DFT results

Calculations on BC2N [P2221] (-2.4% biaxial strain in the (010) plane) with r2SCAN meta-GGA yield a one-third of the trace of the high-frequency dielectric tensor of 5.430. With DFT (PBE), we obtain for Co2Pd3Ni3Ge8 [Pm] (-0.8% biaxial strain in the (100) plane) a N(E) within ~0.4 eV of E_F of 0.378 states/eV per atom, a strain energy of 1.063 meV per atom and an average in-plane normal stress (+ tensile, − compressive) of -1.388 GPa. With DFT-LDA, we obtain for PdPtS2Se2 [P2_1/c, No. 14] ((001)-plane biaxial strain: +1.6%) a directionally averaged hole effective mass (harmonic mean) of 0.712 m_e. With RPBE, we obtain for B2NP [P-6m2] a theoretical band gap E_g of 0.5 eV. Calculations on PtCu2 [C2/m] (+1% biaxial strain in the (001) plane) with DFT (PBE) yield a N(E) within ~0.2 eV of E_F of 0.445 states/eV per atom, a strain energy of 1.832 meV per atom and an average in-plane normal stress (+ tensile, − compressive) of 2.441 GPa. Calculations on ordered Ta0.75Nb0.25C [C2/m, No. 12] with WC yield a N(E) within ~0.2 eV of E_F of 0.341 states/eV per atom. With DFT (PBE), we obtain for B2FeHf2Ir5 [P4/mbm, No. 127] a volume per atom of 14 Å^3/atom. With DFT (PBEsol), we obtain for ordered Si0.5Ge0.5 [P3m1, No. 156] ((0001)-plane biaxial strain: +2%) a volume per atom of 22 Å^3/atom.